Simulation summary

1. In6N5As [P31m]: r2SCAN formation energy -0.06 eV/atom
2. Ge2BiInTe5 [Cm, No. 8]: HSE06 volume 32.6 Å³/atom